Calculations on a sheet of Mo2S3Se (+2.4% biaxial strain in its plane) with DFT (PBEsol) (remark: doubtful) yield a CBM depth below vacuum of 4.6 eV. Calculations on a sheet of Hf3ZrSe4Te4 (+1.5% biaxial strain in its plane) with DFT (PBEsol) yield a CBM depth below vacuum of 4.8 eV. Calculations on a two-dimensional structure of SnI2 with hybrid DFT (HSE06) yield a CBM depth below vacuum of 3.5 eV. Calculations on a sheet of As4S3Te3 with DFT (PBE) yield a CBM depth below vacuum of 4.7 eV. Calculations on a two-dimensional structure of ZnBi2Te4 (+2.4% in-plane biaxial strain) with revPBE yield a CBM depth below vacuum of 4.6 eV. Calculations on a two-dimensional structure of CrCl3 with HSEsol yield a CBM depth below vacuum of 4.3 eV. Calculations on a two-dimensional structure of Sn3GeS8 (uniaxial Δa/a_0 = +2%, with a the shortest lattice vector) with DFT (r2SCAN) yield a CBM depth below vacuum of 5.6 eV. Calculations on a two-dimensional structure of InGa5Te6 with PBEsol+D3(BJ) yield a CBM depth below vacuum of 3.6 eV.